Simulation summary

- PbTl$_3$ (P6$_3$/mmc, hexagonal): GGA-PBE atomic volume 31.6 Å3/atom
- Rb2Pd3S4 (Fddd): LAK (remark: doubtful: it includes the strain energy of another functional's geometry) formation energy -0.91 eV per atom
- AuCuSi$_4$Ti$_2$ (P$\bar{4}$m2, tetragonal), at 5 GPa: GGA-PBEsol length of lattice vector a 3.588 angstrom, unit cell dimension c 8.531 angstrom, ρ 7.087 g/cm^3, average nearest-neighbor distance ⟨d$_{NN}$⟩ 2.550 angstrom, shortest Cu nearest-neighbour distance 2.532 angstrom, longest Cu–X distance (X = first-shell neighbor) 2.537 angstrom
- F$_3$La$_2$N$_3$Y$_2$ (Pm, monoclinic), +1.6% uniaxial strain along [001]: GGA-PBE calculated electronic band gap 1.98 eV
- ZrTi2Si2Ge (Cmmm): PET-OMat-S (machine-learned potential) lowest zone-center optical phonon frequency (negative if imaginary) -63.51 cm-1
- Co$_4$MgNiO$_8$ (F$\bar{4}$3m, cubic): GGA-PBEsol max. atomic spin moment m$_s$ 1.185 Bohr magnetons
- CNTiW (P3m1, trigonal), -1% uniaxial strain along [0001]: GGA-PBE near-Fermi-level density of states (DOS, window half-width ≈ 0.2 eV) 0.342 states/eV per atom, ⟨v$_F$⟩ 2.361 10⁵ m/s, spin polarisation of the electronic states near the Fermi level -8.24 %, max. atomic spin moment m$_s$ 0.406 Bohr magnetons
- niobium disulfide (P6$_3$/mmc, hexagonal): GFN1-xTB (tight binding) atomic volume 15.6 Å3/atom
- germanium diselenide (Fdd2, orthorhombic): PET-OMAD-S (machine-learned potential) (remark: doubtful: it includes the strain energy of another functional's geometry) formation energy -0.22 eV per atom; vs measured: GeSe2 (phase not stated): formation enthalpy = -93.2 kJ/mol, or -0.32198 eV/atom (298.15 K)
- F$_6$LiPt (R$\bar{3}$, rhombohedral), +0.75% biaxial strain in the (0001) plane: GGA-PBEsol near-Fermi-level density of states (DOS, window half-width ≈ 0.2 eV) 0.966 states/eV per atom, energy relative to the unstrained structure -0.258 meV per atom, direction-averaged in-plane stress σ$_{ip}$ (positive for tension) 0.218 GPa
- alpha-gallium(III) oxide: PET-OMat-S (machine-learned potential) lowest zone-center optical phonon frequency (negative if imaginary) 136.2 cm-1
- BiO$_3$Ti (Pm$\bar{3}$m, cubic): MACE-MPA-0 (machine-learned potential) atomic volume 12.5 Å3/atom